Calculated properties

rhombohedral ordered AlP0.5As0.5 (R3m, no. 160), at p = 3 GPa
functional: DFT-PBEsol
volume per atom: 20.9 A^3/atom

tetragonal Ag2InSn (P4/mmm, no. 123), under biaxial strain of +3% in the (001) plane
functional: revPBE
density of electronic states g(E) within roughly 0.2 eV on either side of the Fermi level: 0.374 states/eV per atom